Computed values

Calculations on cubic NbIrCuAl (F-43m, #216) with DFT (r2SCAN) yield an Al 3p orbital occupancy per atom of 2.5 and a centroid of the occupied Al 3p PDOS (E_VBM = 0) of -3.77 eV.

With DFT (r2SCAN), we obtain for orthorhombic Y2Si(PO4)2(P2O7) (P21212, #18) an Y 4d orbital occupancy per atom of 1.1, a centroid of the occupied Y 4d PDOS (E_VBM = 0) of -3.17 eV, a Si 3p orbital occupancy per atom of 0.9, a centroid of the occupied Si 3p PDOS (E_VBM = 0) of -6.12 eV, a P 3p orbital occupancy per atom of 1.1 and a centroid of the occupied P 3p PDOS (E_VBM = 0) of -5.13 eV.

Calculations on rhombohedral ScPuSe2 (R-3m, #166) with DFT (r2SCAN) yield a resistivity × MFP, worst axis of 31.8 ×10⁻¹⁶ Ω m² and a transport spin polarization of -65 %.

With r2SCAN + SOC, we obtain for monoclinic Sr5CaTe6 (C2/m, #12) a valence-band spin-orbit splitting Δ_SO of 0.85 eV, a VB spin splitting of 0.00 meV, a linear-in-k valence-band spin-splitting parameter of 0.00 eV Å, a conduction-band spin splitting Δ_c of 0.00 meV and a conduction band spin splitting parameter α_c of 0.00 eV Å.

With DFT (r2SCAN), we obtain for monoclinic CaIr3P2 (C2/m, #12) a resistivity × MFP, worst axis of 73.8 ×10⁻¹⁶ Ω m².

Calculations on triclinic C7H6BrN5 (P-1, #2) with r2SCAN+rVV10 yield a Br 4p orbital occupancy per atom of 5.0 and a centroid of the occupied Br 4p PDOS (E_VBM = 0) of -2.31 eV.

Calculations on tetragonal ScHf2Pt2 (P4/mbm, #127) with DFT (r2SCAN) yield a bare Drude plasma energy of 2.89 eV, a lowest plasmon energy of 14.70 eV, a plasmonic quality factor −ε_1/ε_2 at 633 nm of 0.21, a solar energy absorption of an opaque layer of 42 %, a visible light transmittance of a 10 nm film of 26 % and a width of the hyperbolic frequency range of 0.00 eV.

Calculations on tetragonal Tb2CoGa8 (P4/mmm, #123) with DFT (r2SCAN) yield an interband imaginary permittivity ε″ at 3 eV of 19 and an interband imaginary permittivity ε″ at 5 eV of 7.1.

With DFT (r2SCAN), we obtain for rhombohedral Na3PaNp3S8 (R-3m, #166) a cell volume per atom of 25.8 Å3/atom.

With DFT (r2SCAN), we obtain for monoclinic Ba2AuSn (P21/m, #11) a Sn 5p orbital occupancy per atom of 4.0 and a centre of gravity of the occupied Sn 5p states with respect to the Fermi energy of -1.40 eV.

With r2SCAN + SOC, we obtain for CaO2 (C2/c) a VB spin splitting of 0.00 meV, a linear-in-k valence-band spin-splitting parameter of 0.00 eV Å, a conduction-band spin splitting Δ_c of 0.00 meV and a conduction band spin splitting parameter α_c of 0.00 eV Å.

Calculations on BiBSe3O9 (P21/c) with DFT (r2SCAN) yield a b-axis hole mass m_h,b of 1.7 m_0, a hole mass 6° off the a-axis of 1.8 m_0 and a hole effective mass at 6 degrees from the direction perpendicular to the ab plane of 11 m_0.

With DFT (r2SCAN), we obtain for TaCuSi (Pnma) a partial DOS of Ta 5d states at E_F per eV and Ta atom of 0.19, a partial DOS of Cu 3d states at E_F per eV and Cu atom of 0.029 and a partial DOS of Si 3p states at E_F per eV and Si atom of 0.036.

With DFT (r2SCAN), we obtain for Au3Al (C2/m) a small-sphere absorption in water over the 400–700 nm range of 19 μm²/μm³ and a small-sphere absorption in water over the 700–1350 nm range of 3.0 μm²/μm³.

Calculations on orthorhombic YPd5P2 (Immm, #71) with DFT (r2SCAN) yield a resistivity × MFP, worst axis of 20.5 ×10⁻¹⁶ Ω m².

With DFT (r2SCAN), we obtain for monoclinic Sr3BiO6 (P21/c, #14) an elastic constant C11 of 152 GPa, an elastic constant C12 of 72.5 GPa, an elastic constant C13 of 69.6 GPa, an elastic constant C22 of 157 GPa, an elastic constant C23 of 70.1 GPa and an elastic constant C33 of 117 GPa.